With Stillinger-Weber (force field), we obtain for Cd3SSe2 (space group Cm) a total-energy difference E − E(ordered Imm2) of 1.254 meV atom⁻¹.
Calculations on Cu2NbBiO6 (space group R-3) with DFT-PBEsol yield a D(E) averaged from about 0.2 eV below to about 0.2 eV above EF of 0.665 states/eV per atom, a spin polarisation near the Fermi level of -81.13 % and a maximum local spin moment of 0.516 μ_B.
Calculations on VSnS3Se (space group #156) with DFT-PBE yield a magnetization M of 0.17 μB per atom.
With DFT-PBEsol, we obtain for GeSi11 (space group #25) (+3% uniaxial strain along [010], other dimensions held) (remark: doubtful: the gap is so narrow that the bands may be inverted) a conduction-band effective mass of 0.29 m₀.
With DFT-PBEsol, we obtain for Sc2GaAlO6 (space group R3) a cell length a of 5.103 angstrom, a c-axis length of 13.74 angstrom, a ρ_calc of 4.544 g/cc, a mean nearest-neighbor separation of 1.945 angstrom, a d_min(Al–first shell) of 1.896 angstrom and a largest Al–ligand distance in the first coordination shell of 1.978 angstrom.
Calculations on Ge5Sn (space group P3m1) with optB86b-vdW yield a D(E) averaged from about 0.2 eV below to about 0.2 eV above EF of 0.053 states/eV per atom.
Calculations on InGaAsP (space group #156) with DFT-PBE yield a ρ_calc of 4.804 g/cc, a mean nearest-neighbor separation of 2.465 angstrom, a cell length a of 4.129 angstrom, a c-axis length of 6.799 angstrom and a mean distance d_avg of the 4 nearest atoms from the P site of 2.513 angstrom.
With PET-OMat-S (machine-learned potential), we obtain for TaP (space group P-6m2) a Hill shear modulus of 126.6 GPa, a VRH-averaged elastic modulus E of 313.0 GPa, a c11 of 291.2 GPa, a c12 of 123.2 GPa, a c13 of 135.8 GPa and a c33 of 439.3 GPa.